Calculated properties

Ru(0001)-(2×2)-O (0.25 ML, hcp sites) after adsorption of 15.9 F/nm², surface area of 1.01 nm² per cell / r2SCAN+rVV10 (remark: a rebuilt layer, which a real surface needn't reach; from a provisional projection) / ⟨ICOHP⟩ of F–Ru bonds, added F bound to 2 Ru -2.46 eV / average covalent bond order ICOBI between F and Ru for newly added F bonded to 2 Ru 0.28